Crystal, System, Method, Remark, Result
low-density a-InGaZnO4 model with ρ = 5.53 g·cm⁻³, "Zn atom (neighbours O at 1.93, 1.95 and 1.95 Å; nearest metal Ga at 2.70 Å; 2.26 Å from the defect) at an O vacancy (charge +1; the missing O was bonded to 2 Ga and 3 Zn; nearest metals Ga at 1.6 Å, Zn at 2.3 Å, Zn at 2.4 Å, Ga at 2.4 Å and Zn at 2.4 Å)", r2SCAN, not checked against measurements; a learned potential made the glass; the isotropic part lacks core polarization; this form is never the stable one in HSE06, isotropic ⁶⁷Zn hyperfine coupling 1.9 MHz; principal ⁶⁷Zn hyperfine value (smallest in size) 1.3 MHz; principal ⁶⁷Zn hyperfine value (middle in size) -2.8 MHz; principal ⁶⁷Zn hyperfine value (largest in size) 7.2 MHz
monoclinic HfO2, "Al_Hf defect, defect charge +1, conc. 1E20 cm-3, w/o free-carrier scattering, directional avg.", PBEsol (partly with r²SCAN force constants) + T-matrix and Boltzmann transport, "the same calculation in r2SCAN missed its lab check on dopants that give free carriers; the defect's scattering is probably a little low; the host's anharmonic force constants fit less well than usual; rough, as a distortion around the defect is nearly unstable", reduction of the lattice thermal conductivity at 300 K 30 %; added thermal resistivity at 300 K 33 m K/kW
α-cristobalite SiO2(101) surface with 4.9 single silanols/nm², "etch step (*O)3Ti(OH) + HF(g) → (*O)3TiF + H2O(g) (HF replacing OH; Ti in place of the reacting Si atom), 1.63 nm² slab model", r²SCAN+rVV10, this method missed its lab check on barriers; a higher saddle may lie on the way; the saddle covers only a later part of the step; the saddle covers only part of the step, reverse barrier (from the adsorbed products) 0.16 eV
gas-phase dissociative ionization e⁻ + ZrCl4(py) → ZrCl4 + pyridine⁺ + 2 e⁻, py: pyridine, r²SCAN-D4//ωB97X-D3(BJ), not checked against measurements, thermochemical threshold energy at 0 K 9.75 eV